Calculated properties

Crystal & Case & Method & Remark & E$_{ad}$ (negative = bound) [eV] & Adsorption energy penalty vs. the clean surface (positive = weaker binding) [eV] \\
\hline
O-precovered Mo(110) (10.7 O per nm²) with adsorbed SiF$_{2}$ & slab area 1.12 × 10⁻¹⁴ cm² per cell & optB88-vdW//rev-vdW-DF2 & the same calculation in rev-vdW-DF2 missed its lab check on clean surfaces; the layer rearranges into a higher form than its reference, and a lower one may exist; the layer has a lower arrangement that the search missed & -1.64 & 0.71 \\